Co₃PtCu₈Al₂ in Pm, #6 / DFT-r2SCAN (remark: doubtful: it includes the strain energy of another functional's geometry) / E_form 0.0 eV/atom
KHBr₂ in I4/mcm, #140 / DFT-r2SCAN / E_form -1.2 eV/atom
HfTi₂TaN₄ in P3m1, #156, substitutional niobium impurity at the tantalum site (Nb_{Ta}) (site 2 of 2), 25% Nb substitution / r²SCAN+D3(BJ)-ATM+SOC / mean density of states in a window of roughly ±0.4 eV centred on EF 0.363 states/eV per atom
La₂OSe₂ in Cmc2₁, #36, (110) face, 8.0 Å thick / DFT-r2SCAN / EA 3.1 eV